First-principles data

titanium iron ruthenium silicide Ti$_{3}$FeRu$_{5}$Si$_{3}$ [Imm2] | rev-vdW-DF2 | alloy formation enthalpy from the Fm$\bar{3}$m parent compounds TiFe$_{2}$Si and TiRu$_{2}$Si 17.64 meV atom⁻¹